DFT results

crystal, symmetry, case, method, remark, formation enthalpy [eV atom⁻¹], measured
δ′-NbN, P63/mmc, -, PBE, -, -1.36, NbN (phase not stated): formation enthalpy = -56.2 kcal/mol (298 K)
ordered Zn0.75Hg0.25Te, "Amm2, orthorhombic", Imm2 ordering, PBE+D4, doubtful: it includes the strain energy of another functional's geometry, -0.31, -
RhCuAl2, Fm-3m, -, PET-OMat-S (machine-learned potential), -, -0.62, -
GaS, "R3m, rhombohedral", -, PBE+D3(BJ), -, -0.72, GaS (P63/mmc): formation enthalpy = -50 kcal/mol (298 K)
ZnCdSSe, R3m, -, PET-MAD-S 1.6+D3(BJ) (machine-learned potential), -, -0.86, -
NbHf2TiS8, "Cmm2, orthorhombic", -, r²SCAN, -, -1.45, -
ordered Ge0.125Si0.875, "Pm, monoclinic", -, PBE, -, 0.01, -
ZrLa2N2S2, "P-6m2, hexagonal", -, PET-MAD-S 1.6 (machine-learned potential), -, -1.70, -
Hf3Ge2, "P4/mbm, tetragonal", -, r²SCAN, -, -0.76, -
Mo3C2, "Pnma, orthorhombic", -, PBE, -, -0.07, Mo3C2 (phase not stated): formation enthalpy = -64 kJ/mol
ordered Sn0.2Ge0.8S, "Cm, monoclinic", -, PBEsol, -, -0.32, -
PbSrH4, "P4/nmm, tetragonal", -, r2SCAN+D3(BJ), -, -0.20, -
layered perovskite TiLaKO4, -, -, AM05, -, -3.08, -
NbS2F, "Amm2, orthorhombic", -, SevenNet-0 (machine-learned potential), -, -1.31, -
BiSbSeTe2, "P2/m, monoclinic", -, MACE-MPA-0+D3(BJ) (machine-learned potential), -, -0.27, -
In2CO, Imma, -, MACE-MPA-0 (machine-learned potential), -, 0.01, -
AlB5N5P, "P3m1, trigonal", -, PET-OMat-S (machine-learned potential), doubtful: it includes the strain energy of another functional's geometry, -0.51, -
Pb2AsNbO6, "Pmm2, orthorhombic", -, r²SCAN, -, -1.81, -
Os2HfMgC4, "P4mm, tetragonal", -, RPBE, doubtful: it includes the strain energy of another functional's geometry, 0.34, -
SnGe2Sb2Se6, "R3m, rhombohedral", -, r2SCAN+rVV10, -, -0.24, -
ordered PbS0.5Se0.5, "R-3m, rhombohedral", -, LDA, -, -0.56, -
YMg4RbAs4, "P2/m, monoclinic", -, PBEsol, -, -0.76, -
Al2Zn2Rb, "I4/mmm, tetragonal", -, PET-OMat-S (machine-learned potential), doubtful: it relaxed to a cell whose proportions differ from the given one's by over 8%, 0.16, -
Hf3W3C5, Cm, -, PBE, doubtful: it includes the strain energy of another functional's geometry, -0.52, -